AlGa4As5 in I-4 by WC => reciprocal of the direction-averaged inverse hole effective mass 0.098 m_e
TiIn3O6 in R3, +3.6% uniaxial strain along [11-20] by LDA => DOS near EF (about ±0.2 eV) 0.359 states/eV per atom, highest spin moment of any atom 0.000 Bohr magnetons
ZrS2 in P21/c by LDA => calculated smallest valence-to-conduction band gap at the same k-point 0.800 eV
WMoAl10 in P312, +1% biaxial strain in the (0001) plane by PBEsol => relative change in the (0001) interplanar spacing -0.428 %